Task: estimate the RPBE on r²SCAN geometries result for Mn migration by the interstitial mechanism in Ti in P63/mmc (remark: not checked against measurements).
Answer: solution energy at the highest saddle point, relative to bulk Mn 1.50 eV

Task: estimate the rev-vdW-DF2 result for OH on NH-terminated θ-TaN(0001), a complete NH layer occupying the next N sites (molecular adsorbate, areal density 1.12 nm⁻²) (remark: not checked against measurements; an idealized termination; at best metastable, as a reacted form is lower in r2SCAN+rVV10; a bond of the surface opens).
Answer: adsorption energy (negative if bound) -2.19 eV

Q: What does PBEsol ΔSCF on r²SCAN+rVV10 geometries give for a surface Ru atom (bonded to 6 Al and 4 Ru, and to Si of the adsorbate; 0.1 Å above the adsorbate-free surface's top heavy atom) beside intact adsorbed SiH3 on RuAl(110) (clean surface) (coverage = 1.00/nm2) (remark: its lab check passed, but had no case like this; partly dissociated, with a bond stretched by over 18%; its calibration, in a metal, may not carry over; at best metastable, as a reacted form is lower)?
A: The Ru 3d5/2 XPS peak position on a Fermi-referenced binding-energy scale calibrated with one measured line is 278.81 eV.

Q: What does r2SCAN give for an O atom (bonded to 2 In and 1 Ga at 1.83 to 2.16 Å) in InGaZnO₄ (amorphous, quench rate = 270 K/ps) (non-defective cell, melt-quench realization 2) (remark: such values missed their lab check; a learned potential made the glass)?
A: The ¹⁷O quadrupolar coupling constant C_Q is 3.93 MHz and the asymmetry ηQ of the quadrupole coupling tensor is 0.31.

Task: estimate the CCSD(T)//ωB97X-D3(BJ) result for gaseous In(NMe2) (name: (dimethylamido)indium) (remark: not checked against measurements).
Answer: ionization energy without geometry relaxation 7.48 eV, ionization energy (adiabatic) 6.95 eV and vertical electron affinity (VEA) 0.06 eV

Q: What does DD-PBE0 on HSE06 geometries give for interstitial Si in diamond cubic Si in Fd-3m (charge -1, spin 1/2, about C2v symmetry, nucleus: Si with 4 Si at 2.35 to 2.36 Å, 6.72 Å from the atom with the most spin, mean of 4 alike) (remark: probably depends on the cell's size; sensitive to the k-mesh; rough, as it's sensitive to the k-mesh; the isotropic part lacks core polarization)?
A: The ²⁹Si a_iso is -6.14 MHz and the ²⁹Si dipolar hyperfine coupling T (A∥ = a_iso + 2T) is -0.25 MHz.

Q: What does r²SCAN+rVV10 give for SrCeO₃ in the ilmenite (FeTiO3-type) structure (R3̄ phase, no external stress) (remark: not checked against measurements; the ilmenite-type cell's phonons weren't tested)?
A: The average distance from Sr to its bonded neighbors is 2.534 Å, the effective coordination number (ECN) of strontium is 5.9, the average distance from Ce to its bonded neighbors is 2.262 Å and the effective coordination number (ECN) of cerium is 5.9.

Q: What does r²SCAN-D4//ωB97X-D3(BJ) give for the reactant complex of the gas-phase abstraction AlH(CH3)2 + H → AlH(CH2)(CH3) + H2 (doublet) (remark: not checked against measurements)?
A: The H_rel (298 K, separated reactants as zero) is -61.7 kJ/mol.

Q: What does optB88-vdW//rev-vdW-DF2 give for *SiN(C(CH₃)(NCH₃))(CH₃) dissociation to *Me-amd + *Si on Ru(101̄1) (Me-amd: N,N'-dimethylacetamidinate) (remark: the same calculation in rev-vdW-DF2 missed its lab check)?
A: The Ea from the adsorbed reactant is 0.63 eV.

Q: What does r²SCAN on HSE06 geometries give for Siᵢ in low quartz (O₂Si) (charge +1, spin 1/2, about C1 symmetry, nucleus: O with 2 Si at 1.60 to 1.64 Å, 2.78 Å from the atom with the most spin) (remark: the state is in doubt)?
A: The nuclear quadrupole coupling constant of ¹⁷O is -5.12 MHz and the integrated spin magnetization in the atom's Voronoi volume is 0.067 electrons.

Task: estimate the r²SCAN+rVV10 result for a vacuum-separated HfO₂ (111) slab containing 5 cation planes and constructed from the non-centrosymmetric orthorhombic structure (space group Pca2_1) (uncapped clean surfaces, c-axis polar) (remark: the same calculation in HSE06 missed its lab check; the k-mesh can miss a band edge).
Answer: bulk-referenced IP on the positive side of the polarization 6.28 eV and ionization energy (IE) from the bulk VBM at the face with negative polarization charge 8.51 eV

Q: What does r2SCAN give for an unsupported Ø 1.2 nm nanowire with [110] axial orientation, made of AlPt in No. 198 (54 atoms per unit cell, composition Al₂₇Pt₂₇, T = 300 K, transport along the wire axis) (remark: not checked against measurements)?
A: The ballistic conductance Gb with EF shifted by -0.2 eV is 2.53 G₀, the ballistic conductance Gb with EF shifted by -0.1 eV is 3.24 G₀, the ballistic conductance Gb with EF shifted by +0.1 eV is 3.24 G₀ and the ballistic conductance Gb with EF shifted by +0.2 eV is 3.44 G₀.